Calculated properties

With DFT (PBEsol), we obtain for EuAgBi in P6_3mc a lowest zone-centre optic mode frequency (negative when imaginary) of 61.68 cm-1.

With HSE06 hybrid DFT, we obtain for FrKCl2 in R-3m a lowest zone-centre optic mode frequency (negative when imaginary) of 56.72 cm-1.

Calculations on Ag2ZrTeO6 in R3 with DFT (PBEsol) yield a lowest zone-centre optic mode frequency (negative when imaginary) of 68.44 cm-1.

With PET-OMat-S (machine-learned potential), we obtain for KNaMgTe2 in I-4m2 a lowest zone-centre optic mode frequency (negative when imaginary) of 32.47 cm-1.

With HSE06 hybrid DFT, we obtain for Na2LiMoF6 in Fm-3m a lowest zone-centre optic mode frequency (negative when imaginary) of -132.2 cm-1.

Calculations on YScIn2N4 in I4/mmm with DFT-LDA yield a lowest zone-centre optic mode frequency (negative when imaginary) of 63.31 cm-1.

With SevenNet-l3i5 (machine-learned potential), we obtain for Sc5Co4Ni in P4/mmm (uniaxial strain ∥ [100]: +1.6%) a lowest zone-centre optic mode frequency (negative when imaginary) of 45.50 cm-1.

With PBEsol+D3(BJ), we obtain for SbNS2F6 in C2/m (pressurized to 3 GPa) a lowest zone-centre optic mode frequency (negative when imaginary) of 68.25 cm-1.

Calculations on In2Ga5As7 in R3m with r2SCAN meta-GGA yield a lowest zone-centre optic mode frequency (negative when imaginary) of 30.85 cm-1.

With rigid-ion Morse (force field), we obtain for ZrGeO4 in I41/a a lowest zone-centre optic mode frequency (negative when imaginary) of 165.9 cm-1.

Calculations on SrPdPt2O6 in Cmmm (+3% biaxial strain in the (100) plane) with r2SCAN meta-GGA yield a lowest zone-centre optic mode frequency (negative when imaginary) of 106.5 cm-1.

With PET-OMat-S (machine-learned potential), we obtain for Cd3Zn2Se2Te3 in R3m (+0.75% biaxial strain in the (0001) plane) a lowest zone-centre optic mode frequency (negative when imaginary) of 23.31 cm-1.

Calculations on Zr3Se2 in I4/mmm with DFT-LDA yield a lowest zone-centre optic mode frequency (negative when imaginary) of 84.39 cm-1.

Calculations on Na3VH6 in R-3 (in the Na3CrH6 lattice) with HSE06 hybrid DFT (remark: doubtful: the run may have ended in a false, metastable or unconverged electronic or spin state) yield a lowest zone-centre optic mode frequency (negative when imaginary) of -1396 cm-1.

With DFT (PBEsol), we obtain for CdMg3S4 in R3m (at 0.5 GPa) a lowest zone-centre optic mode frequency (negative when imaginary) of 41.36 cm-1.

Calculations on ordered Zn0.5Hg0.5C2N2Se1.5S0.5 in P1 with MACE-MPA-0 (machine-learned potential) (remark: doubtful: it relaxed to a cell whose proportions differ from the given one's by over 8%) yield a lowest zone-centre optic mode frequency (negative when imaginary) of 30.54 cm-1.

Calculations on CaLaPdAu in F-43m with DFT (PBEsol) yield a lowest zone-centre optic mode frequency (negative when imaginary) of 46.52 cm-1, an EPC constant λ of 0.524 and a 300 K electron mean free path of 5.117 nm.

With DFT (PBEsol), we obtain for Al4N3P in P-43m a lowest zone-centre optic mode frequency (negative when imaginary) of 236.8 cm-1, an average κ_L at 300 K of 63.82 W/m-K and a κ_l,avg (300 K, no isotope scattering) of 63.83 W/m-K.

Calculations on TiCrNiAl in F-43m with MACE-MPA-0 (machine-learned potential) yield a lowest zone-centre optic mode frequency (negative when imaginary) of 192.2 cm-1.

With r2SCAN meta-GGA, we obtain for Ti2VMoN2 in Imm2 (-1% uniaxial strain along [001]) a lowest zone-centre optic mode frequency (negative when imaginary) of 151.8 cm-1.

Calculations on V3S2 in I4/mmm (pressurized to 1.5 GPa) with HSE06+D3(BJ) yield a lowest zone-centre optic mode frequency (negative when imaginary) of 124.3 cm-1.

Calculations on Sc6Sn2N in Fm-3m with HSE06 hybrid DFT yield a lowest zone-centre optic mode frequency (negative when imaginary) of 107.1 cm-1.

With DFT (PBEsol), we obtain for Nb4GaSi in I422 (on the lattice of Zr4GaSi) a lowest zone-centre optic mode frequency (negative when imaginary) of 89.27 cm-1.

Calculations on ScInCO in R-3m with r2SCAN meta-GGA yield a lowest zone-centre optic mode frequency (negative when imaginary) of 71.34 cm-1.